Simulation summary

We ran r2SCAN on a Zn atom (bonded to 4 O; 3.30 Å from the defect) at an O vacancy (charge 0; the missing O was bonded to 1 In and 3 Zn; nearest metals Zn at 1.6 Å, In at 1.7 Å, Zn at 1.8 Å, Zn at 2.8 Å and Zn at 3.3 Å) in amorphous InGaZnO4 (a-InGaZnO4) (remark: such values missed their lab check; a learned potential made the glass; includes a lasting rearrangement of the glass) and found that its ⁶⁷Zn quadrupole coupling C_Q (eQV_zz/h) is 29.5 MHz and its EFG asymmetry parameter η is 0.69.